Heusler NbCo$_2$Al, Mo incorporated on the Nb sublattice, 1 out of 8 by PBEsol -> DOS within ~0.4 eV of E$_F$ 0.568 states/eV per atom, spin polarisation of the electronic states near the Fermi level 1.69 %, cell spin magnetic moment 16.76 μB, highest spin magnetic moment among all atomic sites 1.071 μB
YFeB (space group P4/nmm) by SevenNet-l3i5 (machine-learned potential) -> heat of formation -0.47 eV/atom